Computed values

With GGA-PBE, we obtain for Hg3SSeTe (P3m1) (remark: without LO-TO splitting) a highest phonon wavenumber at q = 0 (without LO–TO splitting) of 227 cm^-1.